| compound | space group | method | result |
|---|---|---|---|
| tetragonal Pd4 Sb3 Sn1 Sr2 | P-4m2 | DFT (r2SCAN) | electronic density of states N(EF) with SO coupling 0.48 per eV per atom |
| Ga2ZrCl6 | P21/c | hybrid DFT (HSE06) | calculated band gap 3.4 eV |
| rhombohedral germanium arsenide (GeAs) | R3m | r2SCAN+rVV10 | density of states at the Fermi level 0.023 per eV per atom |
| tetragonal Ga1 In2 | I4/mcm | DFT (r2SCAN) | elastic shear modulus 4.6 GPa; Young modulus 13.4 GPa; ν 0.45; density ρ 6.96 g/cm3; inverse volume compressibility 45.8 GPa; AU 0.14 |